| formula | space group | case | functional | electron effective mass [mₑ] |
|---|---|---|---|---|
| Mg4SSe3 | Amm2, #38 | +3.6% biaxial strain in the (001) plane | DFT (r2SCAN) | 0.23 |
| SrBa2Te3 | P-3m1 | on the lattice of SrPb2Te3 | hybrid DFT (HSE06) | 0.31 |